Calculated properties

Task: estimate the harmonic transition-state theory on optB88-vdW//rev-vdW-DF2 result for the reaction CuCl* → Cu* + Cl* on Al/Cu-terminated θ-CuAl2(101) (remark: the same calculation in rev-vdW-DF2 missed its lab check on barriers; it probably has a faster way to split).
Answer: decadic logarithm of the forward rate coefficient in s⁻¹ at 200 °C 11.8, decadic logarithm of the forward rate coefficient in s⁻¹ at 300 °C 11.9, decadic logarithm of the forward rate coefficient in s⁻¹ at 400 °C 12.0, log10 kb (s⁻¹ per site, unit coverages) at 300 °C 10.5 and log₁₀ of the surface reaction probability per collision from the gas phase at 300 °C 0.0

Q: What does HSE06 give for the Ga_In-Mo_In associate in bixbyite diindium trioxide (No. 206) (charge-state-specific ground-state geometry) (remark: an unsure charge correction; its two charges lie on unlike sites or axes; not checked against measurements)?
A: The pressure coefficient of the energy separation from the VBM up to the (+3/+2) level is -29 meV/GPa and the pressure coefficient of the depth of the (+3/+2) charge transition level below the conduction band edge is 66 meV/GPa.

Q: What does HSE06 + transition-state theory with a kT/h prefactor give for a Si dangling bond (backed by three Si, a centre of the Pb family) near the interface of SiO2 on (001) silicon (0.9 Å into the Si from interface 1, total charge 0, reaction: Si-Cl + H2O → Si-OH + HCl) (remark: one path at one site in one model; more than one step, with one saddle converged; not checked against measurements)?
A: The log10(k_forward [s⁻¹]), ZPE included, at 125 °C is -5.9 and the log10(k_forward [s⁻¹]), ZPE included, at 400 °C is 2.0.

Q: What does transition-state theory with Eckart tunneling on CCSD(T)//ωB97X-D3(BJ) give for the gas-phase silylation InF3 + SiH2Cl2 → In(SiHCl2)F2 + HF (remark: not checked against measurements; its basis overbinds saddles with such heavy atoms, so the barrier is probably too low)?
A: The log10(k∞/cm³ molecule⁻¹ s⁻¹) at 100 °C is -26.7, the log10(k∞/cm³ molecule⁻¹ s⁻¹) at 200 °C is -24.0, the log10(k∞/cm³ molecule⁻¹ s⁻¹) at 300 °C is -22.2 and the log10(k∞/cm³ molecule⁻¹ s⁻¹) at 400 °C is -20.9.

Task: estimate the rev-vdW-DF2 with HSE06 band edges result for the point defect Fe_Ga in luzonite Ga0.75Al0.25As (ordered alloy, chemical potentials referenced to the elemental phases) (remark: not checked against measurements).
Answer: defect formation energy at mid-gap 1.79 eV and energetically most favorable charge state, Fermi level halfway between VBM and CBM -1 e

Task: estimate the PBEsol ΔSCF on HSE06 geometries result for an Al atom (bonded to 3 N at 1.81 Å; 2.4 Å from the defect's centre; 3.4 Å into the Al0.25Ga0.75N from the interface at the N face (000-1) of GaN) at an N vacancy (charge +3; 4.1 Å into the Al0.25Ga0.75N from the interface at the N face (000-1) of GaN) in a stack of fully strained Al0.25Ga0.75N on (0001) GaN (remark: atoms' shifts narrowly missed their lab check; one small model of the interface; the alloy is an ordered stand-in; a final state kept from drawing electrons into an empty level; the frozen core made Al's shifts 12% off in test molecules).
Answer: defect-induced shift in the Al 2p binding energy of the same atom 1.59 eV, Al 2p core-level shift in the initial-state approximation, with respect to the same atom in the absence of the defect 1.69 eV and final-state (screening) contribution to the Al 2p binding energy shift relative to the same atom in the defect-free structure -0.10 eV

Task: estimate the r²SCAN+rVV10 result for a bilayer of PtSSe (Se-Pt-S from the bottom) on PtS2 in AbC AcB stacking (sites lettered from the bottom, anions in capitals, strained to a common lattice) (remark: not checked against measurements).
Answer: valence band maximum with respect to the top-side vacuum level, at 0.23 of the Γ→K distance -6.467 eV, share of the VBM partial charge density in layer 1 from the bottom 35 %, share of the VBM partial charge density in layer 2 from the bottom 65 %, conduction band edge at a fraction 0.50 of the Γ→M path, referenced to the vacuum level above the slab -5.224 eV, share of the CBM partial charge density in layer 1 from the bottom 75 % and share of the CBM partial charge density in layer 2 from the bottom 25 %

Q: What does r²SCAN+rVV10 give for the point defect Pt_i in cubic aluminium antimonide?
A: The shortest Pt–Al separation, defect charge -2 is 2.42 Å.

Q: What does r²SCAN + transition-state theory give for interstitial F in amorphous In-Ga-Zn oxide (In:Ga:Zn = 1:1:4) (mean over sites) (remark: a learned potential made the glass; not checked against measurements; a lower hop is often missed; one hop doesn't show how mobile it is)?
A: The log10 of the F hopping rate in s⁻¹ over the lowest barrier, charge state -1, at 100 °C is 2.0, the log10 of the F hopping rate in s⁻¹ over the lowest barrier, charge state -1, at 250 °C is 5.0 and the log10 of the F hopping rate in s⁻¹ over the lowest barrier, charge state -1, at 400 °C is 6.7.

Task: estimate the r²SCAN+rVV10//rev-vdW-DF2 result for SiH(CH3)3 adsorbed on (CH3)3CN-precovered Mo(110) with 2.9 (CH3)3CN per nm² (supercell area of 1.75 nm²) (remark: the same calculation in rev-vdW-DF2 missed its lab check on clean surfaces).
Answer: adsorption energy (negative values indicate binding) -0.42 eV

Q: What does r²SCAN+rVV10 give for antipolar orthorhombic (Pbca) HfO2 with Se on 1.56% of the anion sites (unstrained Hf32O63Se supercell)?
A: The volume per cation is 33.28 Å3.

Q: What does r²SCAN+rVV10 give for antipolar orthorhombic (Pbca) HfO2 with Y on 6.25% of the cation sites and Mo on 3.12% of the cation sites (stress-free, one quasi-random Hf29Y2MoO64 cell) (remark: not checked against measurements)?
A: The computed band-gap energy (counting any defect levels) is 2.20 eV.